Calculated properties

Nb$_4$FeC$_3$ [P6$_3$/mmc] by PBE -> atomic volume 12.6 Å³ per atom
Sr$_2$LaNbO$_6$ [P4/mmm] by r2SCAN -> atomic volume 16.1 Å³ per atom
ordered Sc$_{0.5}$In$_{0.5}$N [P3m1] by r2SCAN -> atomic volume 12.0 Å³ per atom
KYAg$_8$ [C2/m] by PET-OMAD-S (machine-learned potential) -> atomic volume 21.0 Å³ per atom